DFT results

titanium chromium phosphide (TiCrP) (No. 189), +2.4% biaxial strain in the (0001) plane by LAK → electronic DOS in a window of about ±0.2 eV centered on the Fermi energy 0.476 states/eV per atom
fcc gold, +2.4% uniaxial strain along [110], other dimensions held by DFT (r2SCAN) → electronic DOS in a window of about ±0.2 eV centered on the Fermi energy 0.275 states/eV per atom, average Fermi velocity 14.16 10⁵ m/s
intermetallic Os<sub>4</sub>FeGa<sub>5</sub> (No. 123), -1.6% biaxial strain in the (110) plane by DFT (r2SCAN) → electronic DOS in a window of about ±0.2 eV centered on the Fermi energy 0.659 states/eV per atom, near-E<sub>F</sub> spin polarization -17.78 %, maximum spin magnetic moment on a single atom 2.096 μB
IrCo2Cu2Al (Imm2) by DFT (LDA) → electronic DOS in a window of about ±0.2 eV centered on the Fermi energy 1.175 states/eV per atom, near-E<sub>F</sub> spin polarization -47.97 %, maximum spin magnetic moment on a single atom 1.150 μB
intermetallic Nb<sub>5</sub>Fe (No. 12) by DFT-PBEsol → electronic DOS in a window of about ±0.2 eV centered on the Fermi energy 0.734 states/eV per atom, near-E<sub>F</sub> spin polarization 2.10 %, maximum spin magnetic moment on a single atom 0.449 μB
HoCo3Cu2 (P6/mmm, #191) by DFT-PBEsol (remark: doubtful) → electronic DOS in a window of about ±0.2 eV centered on the Fermi energy 1.422 states/eV per atom
intermetallic Ti<sub>5</sub>Pb (No. 65), +1% biaxial strain in the (001) plane, other dimensions held by DFT-PBEsol → electronic DOS in a window of about ±0.2 eV centered on the Fermi energy 1.270 states/eV per atom, total energy per atom referenced to zero strain 2.494 meV/atom, average in-plane normal stress (+ tensile, − compressive) 2.312 GPa
B5 C1 Sm1 (No. 99) by DFT-PBEsol → electronic DOS in a window of about ±0.2 eV centered on the Fermi energy 1.400 states/eV per atom, near-E<sub>F</sub> spin polarization 91.37 %, maximum spin magnetic moment on a single atom 5.502 μB
intermetallic IrNiZn<sub>6</sub> (No. 25) by HISS → electronic DOS in a window of about ±0.2 eV centered on the Fermi energy 0.224 states/eV per atom
intermetallic LiMnAu<sub>2</sub> (No. 225) by r2SCAN+SOC → electronic DOS in a window of about ±0.2 eV centered on the Fermi energy 0.373 states/eV per atom, maximum spin magnetic moment on a single atom 4.132 μB, maximum absolute site-resolved orbital moment m<sub>orb</sub> 0.026 μB
Au2Ag6As (Immm), on the lattice of Au2Ag6Sb by hybrid DFT (HSE06) (remark: doubtful) → electronic DOS in a window of about ±0.2 eV centered on the Fermi energy 0.286 states/eV per atom
intermetallic Mg<sub>3</sub>La<sub>4</sub>Sn (No. 166) by MS-PBEl → electronic DOS in a window of about ±0.2 eV centered on the Fermi energy 0.969 states/eV per atom
molybdenum tantalum niobium arsenide (Mo<sub>2</sub>TaNbAs<sub>6</sub>) (No. 8), at 6 GPa by r2SCAN+D3(BJ)+SOC → electronic DOS in a window of about ±0.2 eV centered on the Fermi energy 0.415 states/eV per atom
magnesium indium tin antimonide (MgInSnSb) (No. 99), on the lattice of MgInSnBi by DFT (r2SCAN) (remark: doubtful) → electronic DOS in a window of about ±0.2 eV centered on the Fermi energy 0.340 states/eV per atom
Nb1 S2 Se2 Sn1 (No. 164), -0.5% biaxial strain in the (0001) plane by r2SCAN+D3(BJ) → electronic DOS in a window of about ±0.2 eV centered on the Fermi energy 0.351 states/eV per atom, total energy per atom referenced to zero strain 0.648 meV/atom, average in-plane normal stress (+ tensile, − compressive) -0.853 GPa
intermetallic Sc<sub>2</sub>Rh<sub>4</sub>CdAl (No. 123) by vdW-DF3-opt1 → electronic DOS in a window of about ±0.2 eV centered on the Fermi energy 0.327 states/eV per atom
Y2Ni4AlGe3 (P-4m2), +3% uniaxial strain along [100], other dimensions held by HISS → electronic DOS in a window of about ±0.2 eV centered on the Fermi energy 0.422 states/eV per atom
Sr2AgTl (P21/m) by DFT (r2SCAN) → electronic DOS in a window of about ±0.2 eV centered on the Fermi energy 0.737 states/eV per atom, Hill shear modulus 6.61 GPa, Young's modulus (Voigt–Reuss–Hill average) 18.37 GPa, ν<sub>VRH</sub> 0.389, longitudinal wave velocity of the polycrystalline aggregate 2.477 km s⁻¹, transverse wave speed c<sub>T</sub> in a polycrystalline solid 1.057 km s⁻¹
Pt3Ag2Cu2 (C2/m), on the lattice of Co3Ag2Cu2 by DFT (LDA) → electronic DOS in a window of about ±0.2 eV centered on the Fermi energy 0.487 states/eV per atom
Mg2GaN (R-3m) by r2SCAN+SOC → electronic DOS in a window of about ±0.2 eV centered on the Fermi energy 0.240 states/eV per atom, average Fermi velocity 6.432 10⁵ m/s
intermetallic SrCaIrRh<sub>3</sub> (No. 160), +3% biaxial strain in the (11-20) plane by LAK → electronic DOS in a window of about ±0.2 eV centered on the Fermi energy 0.974 states/eV per atom
yttrium chromium silicide (Y<sub>2</sub>Cr<sub>2</sub>Si<sub>3</sub>) (No. 12) by AM05 → electronic DOS in a window of about ±0.2 eV centered on the Fermi energy 0.718 states/eV per atom
In4 N1 P2 Sb1 (No. 156) by mBEEF → electronic DOS in a window of about ±0.2 eV centered on the Fermi energy 0.108 states/eV per atom
ScGe<sub>2</sub> (scandium digermanide) (No. 63), +1.12% shear strain between [100] and [001] by v2-sregTM → electronic DOS in a window of about ±0.2 eV centered on the Fermi energy 0.394 states/eV per atom
C1 Ge4 Si1 (No. 156), at 5 GPa by DFT-PBEsol → electronic DOS in a window of about ±0.2 eV centered on the Fermi energy 0.186 states/eV per atom
MnAl (manganese aluminum) (No. 123), +3% uniaxial strain along [110] by DFT-PBEsol → electronic DOS in a window of about ±0.2 eV centered on the Fermi energy 0.560 states/eV per atom, average Fermi velocity 4.422 10⁵ m/s, near-E<sub>F</sub> spin polarization -42.57 %, maximum spin magnetic moment on a single atom 2.250 μB, total energy per atom referenced to zero strain 5.258 meV/atom, uniaxial normal stress (compression negative) 4.749 GPa [measured: unstrained MnAl (τ, P4/mmm): ordered moment = 1.94 μB (for Mn)]
intermetallic Ti<sub>2</sub>Cu<sub>3</sub> (No. 139), +0.75% shear strain between [001] and [100] by HISS → electronic DOS in a window of about ±0.2 eV centered on the Fermi energy 0.375 states/eV per atom, near-E<sub>F</sub> spin polarization -10.10 %, maximum spin magnetic moment on a single atom 0.797 μB
intermetallic Fe<sub>4</sub>CoIn<sub>2</sub> (No. 166), +1.5% uniaxial strain along [0001] by DFT-PBEsol → electronic DOS in a window of about ±0.2 eV centered on the Fermi energy 0.664 states/eV per atom, near-E<sub>F</sub> spin polarization -17.97 %, maximum spin magnetic moment on a single atom 2.429 μB, total energy per atom referenced to zero strain 1.863 meV/atom, uniaxial normal stress (compression negative) 2.903 GPa
intermetallic NiAl<sub>5</sub> (No. 164) by DFT (LDA) → electronic DOS in a window of about ±0.2 eV centered on the Fermi energy 0.395 states/eV per atom
lanthanum tin selenide (La<sub>4</sub>SnSe<sub>3</sub>) (No. 139), -2.25% uniaxial strain along [110] by r2SCAN-L → electronic DOS in a window of about ±0.2 eV centered on the Fermi energy 0.460 states/eV per atom
TaS2 (R-3m) by optB88-vdW → electronic DOS in a window of about ±0.2 eV centered on the Fermi energy 0.538 states/eV per atom
Sc4InGaC2 (R-3m) by hybrid DFT (HSE06) → electronic DOS in a window of about ±0.2 eV centered on the Fermi energy 0.258 states/eV per atom